Computed values

Rh (Fm3̄m), random substitution of rhodium by phosphorus, 12.0 defects per 100 lattice sites by PBEsol (remark: many defects may have changed form on relaxing) => typical P–P nearest-neighbor distance 3.29 Å, typical separation of P from its nearest Rh neighbour 2.33 Å, typical Rh–Rh nearest-neighbor distance 2.60 Å